Crystal, Space group, Case, Functional, Remark, Surface energy γ [J/m2]
Y3Ir2NiAl3, P-62m, "(10-10) surface, 6.0 Å film", DFT-PBEsol, -, 1.68
GdPdSb2, P4/nmm, "(101) slab, 8.0 Å film", DFT-PBEsol, -, 0.92
Au4Cu5Zn, C2/m, "(010) slab, 7.7 Å film", DFT-r2SCAN, -, 1.34
LuCu2Si2, I4/mmm, "(100) slab, 5.8 Å film", r2SCAN+SOC, -, 1.82
IrCoPtAl, P4mm, "(110) slab, 7.8 Å film", DFT-PBEsol, -, 2.34
MgY3Pd2CuAl2, Amm2, "(010) slab, 6.2 Å film", DFT-PBEsol, -, 1.54
WRu2Zn, P4/mmm, "(110) slab, 4.3 Å film", HISS, doubtful: it includes the strain energy of another functional's geometry, 2.77
CdZn3Se2Te2, P3m1, "(11-20) surface, 10.5 Å film", rMS-RPBEl, doubtful: it includes the strain energy of another functional's geometry, 0.05
ZrPd2Si2, Cmc21, "(010) surface, 11.2 Å film", GAM, doubtful: it includes the strain energy of another functional's geometry, 1.68
CaPd2PAs, I4mm, "(100) surface, 4.2 Å film", rMS-RPBEl, doubtful: it includes the strain energy of another functional's geometry, 0.75
MoAl, P4/nmm, "(100) slab, 9.6 Å film", vdW-DF-cx, doubtful: it includes the strain energy of another functional's geometry, 2.88
MoNi5, P-62m, "(10-10) slab, 7.5 Å film", PET-OMat-S (machine-learned potential), -, 2.44
Y2V2O7, C2/m, "(110) surface, 5.3 Å film", r2SCAN+D3(BJ), doubtful: it includes the strain energy of another functional's geometry, 1.26
Nb2O2F3, C2/c, "(001) surface, 8.1 Å film", DFT-r2SCAN, -, 1.13
Ti2NbAl9, Immm, "(001) slab, 5.7 Å film", DFT-HSE06, doubtful: it includes the strain energy of another functional's geometry, 2.01
NiAgCu4Al2, R3m, "(11-20) surface, 8.3 Å film", EAM (force field), -, 1.29
ordered Mg0.4Zn0.6S0.4Te0.6, R3m, "(11-20) slab, 4.2 Å film", DFT-r2SCAN, -, 0.26
Sr2AgBi, Fm-3m, "(110) slab, 14.0 Å film", DFT-PBEsol, -, 0.56
Pt4Cu5Ge, P-1, "(100) surface, 8.5 Å film", r2SCAN+rVV10+SOC, doubtful: it includes the strain energy of another functional's geometry, 2.11
ordered Cd0.8Hg0.2Te, Cm, "(010) slab, 4.6 Å film", WC, doubtful: it includes the strain energy of another functional's geometry, 0.24
Ta2Rh3, Fdd2, "(100) slab, 9.4 Å film", vdW-DF-cx, doubtful: it includes the strain energy of another functional's geometry, 2.85
ordered Mg0.5Cd0.5Te, Pmn2_1, "(100) slab, 11.4 Å film", DFT-r2SCAN, -, 0.30
InGaAlP3, Cc, "(010) surface, 5.9 Å film", DFT (LDA), doubtful: it includes the strain energy of another functional's geometry, 1.03
Nb6Cr7, R-3m, "(10-11) slab, 8.3 Å film", SevenNet-0 (machine-learned potential), -, 2.87